{"formula": "S2 V1", "case": "two-dimensional (2D) nanosheet", "xc": "PBEsol", "mean density of states in a window of roughly ±0.4 eV centred on E_F [states/eV per atom]": 0.556, "spin polarisation near the Fermi level [%]": -2.22, "maximum local spin moment [μ_B]": 0.320}
{"formula": "C1 Fe8 Sn3 Ti4", "sg": "Pm-3m, no. 221", "xc": "r²SCAN", "remark": "doubtful: the cell and its end members may not have kept one structure", "mixing energy relative to TiFe2Sn and TiFe2C in the Fm-3m structure [meV atom⁻¹]": 94.39}
{"formula": "SrAlSn", "sg": "P63/mmc", "xc": "WC", "mean density of states in a window of roughly ±0.4 eV centred on E_F [states/eV per atom]": 0.245}
{"formula": "Ba2 O6 Sn1 Ti1", "sg": "Fm-3m, no. 225", "case": "Bi_{Sn}, 1 in 4", "xc": "MACE-MPA-0 (machine-learned potential)", "substitution energy E_sub [eV]": 2.46}